{"formula": "silicon", "case": "oxygen-sulfur pair (Oᵢ–S_Si), charge +1, spin 1/2, about C1 symmetry, nucleus: Si with 4 Si at 2.35 to 2.36 Å, 3.64 Å from the atom with the most spin", "xc": "r²SCAN on HSE06 geometries", "remark": "the isotropic part lacks core polarization", "²⁹Si a_iso [MHz]": -34.5, "anisotropic ²⁹Si hyperfine constant b (A∥ = a + 2b) [MHz]": -2.67}